Calculated properties

Q: What does PBEsol on r²SCAN geometries give for a-SiOₓ with x = 1.75 and one extra Mg atom (EF = E_CBM − Eg/2) (remark: not checked against measurements; the glass is a bond-switching model; no lower charge was tried)?
A: The most stable charge state is 0.00 e.

Task: estimate the PBEsol result for C diffusion along the (11-21)[1-100] symmetric tilt grain boundary in hcp Ru (remark: the same calculation in r2SCAN missed its lab check).
Answer: segregation energy, E_seg, with respect to the most stable bulk site in Ru (negative for attraction) -0.32 eV